Computed values

HfSSe, sheet / DFT (PBE) / ionization potential (IP) 5.81 eV
cubic PdSe2, (001) face, 6.2 Å slab / DFT (r2SCAN) / ionization potential (IP) 5.28 eV
BiSb3Te6 [Pm], sheet, 1 layer / r2SCAN+D4 / ionization potential (IP) 5.15 eV
CdSnP2 [R3m], (11-20) face, 8.5 Å slab / PBEsol+D3(BJ) / ionization potential (IP) 5.15 eV
AlN, (0001) surface slab, approx. thickness 15 Å, In instead of the outermost Al / HSE06@PBE / ionization potential (IP) 3.33 eV
Ta2O5 [Pmmn], (010) surface, 19.5 Å film / DFT (PBEsol) / ionization potential (IP) 5.64 eV
ordered Sn0.5Ge0.25Si0.25 [R3m], (11-20) face, H-terminated 8.6 Å slab / RPBE / ionization potential (IP) 4.48 eV
cubic CdSe [F-43m], (110) face, 8.6 Å slab / PBE+D3(BJ) / ionization potential (IP) 5.68 eV [lab value: CdSe (phase not stated): ionisation energy = 6.62 eV (single crystal, (110) face, 1x1 surface)]